formula  space group  functional  remark  energy of mixing from LaInZnTe3 and LaInZnSe3 in the P21/m structure [meV/atom]
LaInZnTe2Se  Pm  AM05+U  doubtful: it includes the strain energy of another functional's geometry  8.619
monoclinic LaInZnTeSe$_2$  Pm  AM05  doubtful: it includes the strain energy of another functional's geometry  -1.212